Simulation summary

HISS gives O vacancy with added N near the amorphous HfO2/amorphous In2O3 interface (in the amorphous HfO2, 2.0 Å away from interface 1) (remark: one site in one model; a metastable level in HSE06; the defect moves or rebonds away from this site; includes a wider rearrangement of the stack; the same calculation in HSE06 missed its lab check) a transition level above valence band of amorphous In2O3 (+4/+3) of 2.82 eV and a transition level above valence band of amorphous In2O3 (+3/+2) of 2.15 eV.